Cl-terminated Ge(100)-(2×1) (one Cl per dimer atom), band of the Ge-Cl stretch of Cl bonded to Ge (mixed with the motion of the slab's own bonds; 8 modes per cell), 1.3 nm² cell by r²SCAN+rVV10 → harmonic vibrational frequency (intensity-weighted average) 417 cm^-1